formula	symmetry	case	theory	electron-phonon coupling λ in r2SCAN, with any correction for spin-orbit coupling
TcRuSi	I4mm	spin-orbit: if heavy	linear response in r2SCAN	0.72